First-principles data

crystal	system	theory	remark	result
the transition state of the gas-phase oxidative addition RhCl3 + Cl2 → RhCl5	singlet path	ωB97X-D3(BJ)	spin-contaminated	magnitude of the imaginary frequency 24 cm-1; total Hirshfeld charge on the first reactant's atoms 0.22 e; magnitude of the net spin population on the first reactant's atoms 0.83
TS for the abstraction Nb(CH3)3Cl2 + CH3 → Nb(CH2)(CH3)2Cl2 + CH4 in the gas phase	reaction path with spin multiplicity 2	ωB97X-D3(BJ)	-	magnitude of the imaginary frequency 1522 cm-1; total Hirshfeld charge on the first reactant's atoms -0.04 e; net spin population on the first reactant's atoms 0.46
transition state of the gas-phase protolysis Nb((CH3)3CN)(N(CH3)2)3 + H2O2 → Nb((CH3)3CN)(N(CH3)2)2(OOH) + HN(CH3)2	reaction path with spin multiplicity 1	ωB97X-D3(BJ)	-	magnitude of the imaginary frequency 510 cm-1; total Hirshfeld charge on the first reactant's atoms 0.17 e
the transition state of the gas-phase abstraction Si(CH3)4 + CF3 → Si(CH2)(CH3)3 + CHF3	doublet path	ωB97X-D3(BJ)	-	magnitude of the imaginary frequency 1787 cm-1; total Hirshfeld charge on the first reactant's atoms 0.05 e; net spin population on the first reactant's atoms 0.51
third transition state in the aqueous cleavage of the P-O bond of PH(O)(OCH2CH3)-OCH2CH3 by acid hydrolysis with H3O⁺	3 further explicit waters, etchant at 1 mol/L, associative path; at this point: P-O breaks and H transfer	B3LYP-D4/C-PCM	-	magnitude of the imaginary frequency 461 cm-1
the transition state of the gas-phase protolysis TaI5 + HN(CH3)2 → Ta(N(CH3)2)I4 + HI	singlet path, step 1 of 2	ωB97X-D3(BJ)	-	magnitude of the imaginary frequency 51 cm-1; total Hirshfeld charge on the first reactant's atoms -0.15 e